First-principles data

rhombohedral Al1 La2 Ni1 O6 (R-3, No. 148), spins antiparallel between neighbouring (10-11) planes by GGA-PBEsol → volume 11 A^3/atom
In2AlSb3 (Cm) by GGA-PBEsol → volume 33 A^3/atom